First-principles data

Q: What does PBEsol on HSE06 geometries give for the Fe–In complex (Feᵢ–In_Si) in elemental silicon (Si) (charge +1, spin 2, about Cs symmetry, nucleus: Fe with 9 Si at 2.41 to 2.85 Å and 1 In at 2.77 Å, part of the defect and with the most spin) (remark: transition-metal guests' couplings missed their lab check; another electronic state than HSE06's; not a gapped ground state in this method; the orbital term is left out, and may be large)?
A: The isotropic hyperfine constant a of iron-57 is -7.35 MHz and the b(⁵⁷Fe) in A∥ = a + 2b is 0.22 MHz.

Q: What does HSE give for interstitial Fe in zinc-blende SiGe (F-43m) (an ordered alloy, charge +1, spin 3/2, about C3v symmetry, nucleus: Fe with 4 Si at 2.45 to 2.50 Å and 6 Ge at 2.77 to 2.85 Å, part of the defect and with the most spin) (remark: transition-metal guests' couplings missed their lab check; the orbital term is left out, and may be large)?
A: The isotropic hyperfine constant a of iron-57 is -14.4 MHz and the b(⁵⁷Fe) in A∥ = a + 2b is 2.28 MHz.

Q: What does PBEsol on HSE06 geometries give for Fe on Si's site in α-quartz SiO2 (P3221) (charge -2, spin 2, about C2 symmetry, nucleus: Fe with 4 O at 1.95 Å, part of the defect and with the most spin) (remark: transition-metal guests' couplings missed their lab check; the orbital term is left out, and may be large)?
A: The isotropic hyperfine constant a of iron-57 is -16.9 MHz and the b(⁵⁷Fe) in A∥ = a + 2b is 5.23 MHz.

Q: What does r2SCAN on HSE06 geometries give for a Fe interstitial (Feᵢ) in gallium(III) nitride (GaN) (charge +2, spin 2, about Cs symmetry, nucleus: Fe with 3 N at 1.93 to 2.08 Å and 6 Ga at 2.31 to 2.60 Å, part of the defect and with the most spin) (remark: transition-metal guests' couplings missed their lab check; the orbital term is left out, and may be large)?
A: The isotropic hyperfine constant a of iron-57 is -11.0 MHz and the b(⁵⁷Fe) in A∥ = a + 2b is 4.51 MHz.

Q: What does PBEsol on HSE06 geometries give for substitutional Fe on the Sn site (FeSn) in cassiterite (stannic oxide) (charge +1, spin 3/2, about D2h symmetry, nucleus: Fe with 6 O at 1.90 to 1.93 Å, part of the defect and with the most spin) (remark: transition-metal guests' couplings missed their lab check; the ground state is unsure; the orbital term is left out, and may be large)?
A: The isotropic hyperfine constant a of iron-57 is -13.6 MHz and the b(⁵⁷Fe) in A∥ = a + 2b is 0.74 MHz.

Task: estimate the DD-PBE0 on HSE06 geometries result for Fe on Si's site in beta-Si3N4 (P63/m) (charge -2, spin 2, about Cs symmetry, nucleus: Fe with 4 N at 1.95 to 1.97 Å, part of the defect and with the most spin) (remark: transition-metal guests' couplings missed their lab check; the orbital term is left out, and may be large).
Answer: isotropic hyperfine constant a of iron-57 -14.9 MHz and b(⁵⁷Fe) in A∥ = a + 2b -5.48 MHz

Q: What does PBEsol on HSE06 geometries give for substitutional Fe on the Hf site (FeHf) in monoclinic hafnium dioxide (P2₁/c, No. 14) (charge -2, spin 2, about C1 symmetry, nucleus: Fe with 6 O at 2.09 to 2.32 Å, part of the defect and with the most spin) (remark: transition-metal guests' couplings missed their lab check; the orbital term is left out, and may be large)?
A: The isotropic hyperfine constant a of iron-57 is -18.6 MHz and the b(⁵⁷Fe) in A∥ = a + 2b is 5.30 MHz.

Task: estimate the PBEsol on HSE06 geometries result for substitutional Fe on the Al site (FeAl) in α-aluminium oxide (charge -2, spin 3/2, about C3 symmetry, nucleus: Fe with 6 O at 2.02 to 2.29 Å, part of the defect and with the most spin) (remark: transition-metal guests' couplings missed their lab check; the orbital term is left out, and may be large).
Answer: isotropic hyperfine constant a of iron-57 -15.6 MHz and b(⁵⁷Fe) in A∥ = a + 2b 2.43 MHz

Q: What does PBEsol on HSE06 geometries give for substitutional Fe on the Si site (FeSi) in 4H-carborundum (4H polytype, charge -1, spin 5/2, on the hexagonal site of Si, about C3v symmetry, nucleus: Fe with 4 C at 2.00 to 2.01 Å, part of the defect and with the most spin) (remark: transition-metal guests' couplings missed their lab check; the orbital term is left out, and may be large)?
A: The isotropic hyperfine constant a of iron-57 is -7.34 MHz and the b(⁵⁷Fe) in A∥ = a + 2b is 0.01 MHz.

Task: estimate the HSE result for substitutional Fe on the Si site (FeSi) in disilicon dinitride oxide (Si₂N₂O) (Cmc2₁, No. 36) (charge -1, spin 5/2, about C1 symmetry, nucleus: Fe with 1 O at 1.82 Å and 3 N at 1.89 to 1.91 Å, part of the defect and with the most spin) (remark: transition-metal guests' couplings missed their lab check; the orbital term is left out, and may be large).
Answer: isotropic hyperfine constant a of iron-57 -16.4 MHz and b(⁵⁷Fe) in A∥ = a + 2b -0.15 MHz